Computed values

| formula | space group | case | functional | result |
|---|---|---|---|---|
| ordered Ga$_{0.5}$Al$_{0.5}$Sb | Pmc2$_{1}$, no. 26 | - | PET-OMAD-S (machine-learned potential) | Debye temperature derived from elastic moduli 251.4 K |
| Pd$_{2}$EuGe$_{2}$ | P4/nmm, no. 129 | (110) biaxial strain, ε = +0.75% | GGA-PBE | mean atomic volume 19.7 Å³ per atom |
| NiPt$_{2}$Co | Cmmm, no. 65 | (010) biaxial strain, ε = +2% | GGA-PBE | net magnetization 0.89 μB per atom |
| W$_{5}$Ti$_{2}$ | Fmmm, no. 69 | uniaxially strained by +1% along [100] | EAM (force field) | mean atomic volume 16.4 Å³ per atom |